Calculations on Nb2IrCo3 [P63/mmc, hexagonal] with DFT-PBEsol (remark: without LO-TO splitting) yield a maximum zone-center phonon frequency (no LO-TO splitting) of 362 1/cm. With DFT-r2SCAN, we obtain for Ti6BP2 [P-62m, hexagonal] a density of states within about 0.2 eV of the Fermi energy of 0.329 states/eV per atom. Calculations on the Si7C (100) surface [I-42m, tetragonal] (film 12.9 angstroms in thickness) with DFT-PBEsol yield a WF of 4.82 eV. With DFT-r2SCAN, we obtain for SrCa2In2Ge [Cmcm] a V/N of 30.5 Å3/atom.